| Crystal | Space group | System | Method | Calculated bandgap energy [eV] |
|---|---|---|---|---|
| TiGaSi | Cmcm | under an applied pressure of 6 GPa | DFT-HSE06 | 0.00 |